Simulation summary

crystal	symmetry	case	method	remark	result
surface reaction O2(a) → 2 O(a) on ruthenium (10-15) precovered with 2.4 Me-amd per square nanometre	-	1.69 nm² cell, Me-amd: N,N'-dimethylacetamidinate	harmonic transition-state theory on rev-vdW-DF2	this method missed its lab check on clean surfaces' barriers	log10 of the reverse rate constant in s⁻¹ at 300 °C, per site at unit coverages -17.1
alpha-Al2O3	#167	Ta dopant on an Al site, total magnetization (μB): 3 for q = -1, 2 for q = -2	DD-r²SCAN	such values missed their lab check	Franck-Condon photoionization energy for electron release from charge -2 3.55 eV; vertical transition energy for radiative hole capture, initial charge state -2 6.60 eV
SiMe3(NHSiMe3) adsorbed on fluorinated rutile SnO2(110), with 4.7 terminal F and 4.7 bridging F per nm²	-	coverage 0.78 per nm², intact	r²SCAN+rVV10	the gap nearly closes, so it's sensitive to the cell and method	shortest nonbonded distance from H of the adsorbed species to F of the substrate surface 2.29 Å; largest change in Si-N bond length on adsorption 0.033 Å; largest change in N-H bond length on adsorption 0.012 Å
reaction Al(CH3CH(CH2)CH3)2(iPr-amd)* → Al(CH3CH(CH2)CH3)2* + iPr-amd* on Al-terminated Ni2Al3(10-11)	-	iPr-amd: N,N'-diisopropylacetamidinate	optB88-vdW//rev-vdW-DF2	the same calculation in rev-vdW-DF2 missed its lab check; the barrier may be far too high, as the path may not begin at the reactant's lowest pose	energy barrier for the surface reaction from the adsorbed initial state 0.66 eV; transition-state energy relative to the gas-phase reactant -1.18 eV
polar o-ZrO2 with 6.25% of the cations replaced by Sn	-	(111) film, 0% epitaxial strain, one Zr30Sn2O64 SQS supercell	r²SCAN+rVV10	-	average Born effective charge of Sn 4.61 e; average Born effective charge of Zr 5.36 e; average Born effective charge of O -2.66 e
amorphous InGaO_x (In/Ga = 2/1)	-	In atom (bonded to 5 O; 3.88 Å from the defect) at an O vacancy (charge +2; the missing O was bonded to 2 In and 1 Ga; nearest metals Ga at 2.0 Å, In at 2.0 Å, In at 2.5 Å, In at 3.4 Å and In at 3.4 Å)	LAK on r²SCAN geometries	such values missed their lab check, which had only other elements; a learned potential made the glass	QCC C_Q for In-115 322 MHz
a-HfO2 and a-SiO2 between two TiN(001) electrodes (+1.7 O/nm²)	-	interstitial H (1.0 Å outside the electrode's outer plane against the amorphous HfO2; nearest its centre are H at 0.0 Å, N at 1.0 Å and O at 2.2 Å) in a stack	PBEsol on r²SCAN geometries	atoms' shifts narrowly missed their lab check; one small model of the interface; the stack has a lower, rebuilt form	defect-induced initial-state O 1s CLS of a single atom at 2.7 Å from the centre of the defect 0.07 eV; defect-induced ΔEB(N 1s) (initial state, averaged over 2 atoms 3.1 Å from the defect center) 0.00 eV; defect-induced ΔEB(Hf 4f) (initial state, averaged over 3 atoms 3.1 Å from the defect center) 0.07 eV; defect-induced initial-state Ti 2p CLS of a single atom at 3.1 Å from the centre of the defect 0.20 eV; defect-induced initial-state Hf 4f CLS of a single atom at 3.2 Å from the centre of the defect 0.05 eV
scission of the Si-N bond of Si(NH2)2(OH)-NHSiH3 (a Si3N4 model cluster) by HF2⁻ in aqueous solution	-	associative pathway, 4 additional explicit waters, etchant concentration 1 mol/L	r²SCAN-D4/SMD//B3LYP-D4	this method missed its lab check; probably overstates the barrier, as another protonated group would leave first; ωB97M-V's Si-N barriers are far below those from measured etch rates	Gibbs free energy of activation ΔG‡ at 25 °C for the greatest climb from the reactants or any previously reached minimum 61.6 kJ/mol; log10(k_Eyring/s⁻¹) per bond at 25 °C with 1 mol/L etchant 2.0
NTi	#225	Be dopant on a Ti site	optB86b-vdW on r²SCAN geometries	not checked against measurements	dissolution energy of Be with elemental bulk Be and Ti as reference states 2.66 eV
NH2 on the (321) surface of molybdenum precovered with 7.2 chlorine atoms per nm²	-	surface cell area 1.11 nm²	r²SCAN+rVV10//rev-vdW-DF2	the same calculation in rev-vdW-DF2 missed its lab check on clean surfaces	formation energy w.r.t. NH3(g) + H2(g) -1.40 eV; change in adsorption energy relative to the clean surface (positive = weaker binding) 0.47 eV
AlN (wurtzite), Mg content 25% and Ge content 25% of cation sites	-	0 GPa, one Al24Mg12Ge12N48 quasirandom supercell, lowest of the unconstrained ferroelectric switching paths found, 48 formula units	HSE06 on r²SCAN+rVV10 geometries	not checked against measurements	polarization reversal barrier 88.8 meV per formula unit
amorphous In-Ga oxide (In:Ga = 1:5)	-	O atom (bonded to 3 Ga; 3.39 Å from the defect) at an O vacancy holding one H (charge +1; as H on metal; the missing O was bonded to 1 In and 2 Ga; nearest metals Ga at 1.7 Å, In at 2.2 Å, Ga at 2.8 Å, Ga at 3.0 Å and Ga at 3.3 Å)	r2SCAN meta-GGA	such values missed their lab check; a learned potential made the glass; includes a lasting rearrangement of the glass	¹⁷O quadrupole coupling C_Q (eQV_zz/h) 5.62 MHz; quadrupole asymmetry parameter η 0.21
polar orthorhombic (Pca21) Hf0.25Zr0.75O2 with Ti on 3.12% of the cation sites	-	stress-free, one quasi-random Zr24Hf7TiO64 cell, single domain, axis 1 the long one and 3 along the polarization as counted from fluorite	GGA-PBEsol	not checked against measurements	elastic constant C44 82 GPa; elastic constant C55 82 GPa; elastic constant C66 121 GPa
amorphous InGaO_x (In/Ga = 1/1)	-	O atom (bonded to 1 In and 2 Ga; 2.84 Å from the defect) at an O vacancy holding one H (charge -1; as H on metal; the missing O was bonded to 1 In and 2 Ga; nearest metals Ga at 2.0 Å, Ga at 2.2 Å, In at 2.3 Å, In at 2.8 Å and In at 3.5 Å)	LAK on r²SCAN geometries	such values missed their lab check; a learned potential made the glass; metals trap two of the electrons, and in HSE06 such forms are almost never as stable as charge +1; includes a lasting rearrangement of the glass	¹⁷O quadrupole coupling C_Q (eQV_zz/h) 4.54 MHz
amorphous InZnO_x (In/Zn = 2/1)	-	nearest metal to an H on metal at two interstitial H from a split H2 (charge 0)	HSE06 on r²SCAN geometries	such values missed their lab check; a learned potential made the glass	zinc-67 quadrupolar coupling magnitude C_Q averaged across 4 sites where the atom is zinc 18.9 MHz; smallest absolute ⁶⁷Zn quadrupole coupling constant C_Q among 4 sites occupied by Zn 15.6 MHz; upper end of the range of ⁶⁷Zn C_Q magnitudes across 4 sites occupied by zinc 22.9 MHz; spread (1 s.d.) in the absolute value of the nuclear quadrupole coupling constant C_Q of ⁶⁷Zn among 4 sites where the atom is zinc 3.5 MHz
aqueous species Ce(CHO2)(H2O)7²⁺	-	dodecahedral, doublet, ligand bound by 1 carboxyl O; ligand, in any protonation state: formate	B3LYP-D4/C-PCM with no outer waters	-	highest harmonic frequency 3840 cm⁻¹